AlCuPt₂ in #123 by PBEsol + spin-orbit coupling => superconducting temperature at other mu star (0.10) 0.00 K, superconducting temperature at other mu star (0.16) 0.00 K
Na(C₂H₅O₂N)(NO₃) in #9, electron carriers by HSE06 + spin-orbit coupling => Seebeck coefficient at 600 K (doping 1e+18 per cm³) -743 μV/K, Seebeck coefficient at 600 K (doping 1e+19 per cm³) -545 μV/K, Seebeck coefficient at 600 K (doping 1e+20 per cm³) -346 μV/K, Seebeck coefficient at 600 K (doping 1e+21 per cm³) -149 μV/K
NbGaCa₂O₆ in #12 by r2SCAN (remark: without LO-TO splitting) => highest zone-center phonon 827 cm⁻¹
Cu₃AsSe₂S₂ in #5, electron carriers by HSE06 + spin-orbit coupling => Seebeck coefficient at 300 K (doping 1e+18 per cm³) -402 μV/K, Seebeck coefficient at 300 K (doping 1e+19 per cm³) -230 μV/K, Seebeck coefficient at 300 K (doping 1e+20 per cm³) -85 μV/K, Seebeck coefficient at 300 K (doping 1e+21 per cm³) -27 μV/K
HfInCuS₄ in #74 by r2SCAN => vibrational free energy (50 K) 35 meV/atom, vibrational free energy (100 K) 31 meV/atom, vibrational free energy (200 K) 13 meV/atom, vibrational free energy (298 K) -16 meV/atom, vibrational free energy (600 K) -145 meV/atom, vibrational free energy (1000 K) -376 meV/atom
Ti₂Ca₃O₇ in #44 by r2SCAN => strongest Raman line 680 cm-1, strongest Raman line percent of area 12, strongest Raman line efficiency 230 ×10⁻⁹ per cm per sr, total Raman efficiency 1900 ×10⁻⁹ per cm per sr, mean electronic permittivity 4.81
CrGaO₃ in #15 by r²SCAN+U => rms displacement along one axis at 0 K (Ga) 0.036 Å, rms displacement along one axis at 0 K (Cr) 0.035 Å, rms displacement along one axis at 0 K (O) 0.052 Å
CrScMgS₄ in #74, calculated at 300 K by r2SCAN => frequency below which heat is carried (50%) 54 cm-1, frequency below which heat is carried (90%) 146 cm-1